First-principles data

* SrZnOSe (P63mc, No. 186), temperature: 600, carriers: holes, doping: 19: r²SCAN AMSET hole mobility along the second-best axis at 600 K 7 cm2/V·s, Fröhlich scattering fraction for holes in the impurity-free crystal at 600 K 96 %, polar optical phonon scattering rate of holes in the pure crystal at 600 K 332.9 per ps, AMSET carrier mobility at a p-type doping level of 10¹⁹ cm⁻³ and T = 600 K 5 cm2/V·s, p-type conductivity at p = 10¹⁹ cm⁻³ and 600 K (AMSET) 8 S/cm, maximum p-type power factor along the best axis at 600 K from AMSET 4.3 μW/(cm K²)
* RbSn (I41/acd, No. 142), temperature: 600, carriers: holes, doping: 19: r²SCAN AMSET hole mobility along the second-best axis at 600 K 3 cm2/V·s, Fröhlich scattering fraction for holes in the impurity-free crystal at 600 K 98 %, polar optical phonon scattering rate of holes in the pure crystal at 600 K 298.4 per ps, AMSET carrier mobility at a p-type doping level of 10¹⁹ cm⁻³ and T = 600 K 3 cm2/V·s, p-type conductivity at p = 10¹⁹ cm⁻³ and 600 K (AMSET) 5 S/cm, maximum p-type power factor along the best axis at 600 K from AMSET 1.2 μW/(cm K²)
* In2GeS (I-42d, No. 122), temperature: 600, carriers: holes, doping: 19: r²SCAN AMSET hole mobility along the second-best axis at 600 K 12 cm2/V·s, Fröhlich scattering fraction for holes in the impurity-free crystal at 600 K 87 %, polar optical phonon scattering rate of holes in the pure crystal at 600 K 100.7 per ps, AMSET carrier mobility at a p-type doping level of 10¹⁹ cm⁻³ and T = 600 K 11 cm2/V·s, p-type conductivity at p = 10¹⁹ cm⁻³ and 600 K (AMSET) 18 S/cm, maximum p-type power factor along the best axis at 600 K from AMSET 43.1 μW/(cm K²)
* ottemannite Sn2S3 (Pnma), temperature: 600, carriers: holes, doping: 19: r²SCAN AMSET hole mobility along the second-best axis at 600 K 8 cm2/V·s, Fröhlich scattering fraction for holes in the impurity-free crystal at 600 K 90 %, polar optical phonon scattering rate of holes in the pure crystal at 600 K 280.6 per ps, AMSET carrier mobility at a p-type doping level of 10¹⁹ cm⁻³ and T = 600 K 6 cm2/V·s, p-type conductivity at p = 10¹⁹ cm⁻³ and 600 K (AMSET) 10 S/cm, maximum p-type power factor along the best axis at 600 K from AMSET 9.2 μW/(cm K²)